DFT results

When LiTlO2 [#141] is calculated with r²SCAN, the mean Bader basin volume (Li) is 3.5 Å³, the mean Bader basin volume (Tl) is 15.0 Å³ and the mean Bader basin volume (O) is 14.7 Å³.
When Pd8BiSe2 [#2] is calculated with r²SCAN, the states at Fermi level with spin-orbit coupling is 0.47 per eV per atom.
When C8H4Cu3N7 [#15] is calculated with r2SCAN + spin-orbit coupling, the r2SCAN gap with the coupling is 1.88 eV.
We ran r²SCAN on SrAg2Zn2 [#139] and found that its volume is 21.6 Å³ per atom.